Computed values

When BaSe3 [Cmcm, no. 63] is calculated with optB86b-vdW, the energy relative to the P-421m phase is 96.83 meV/atom.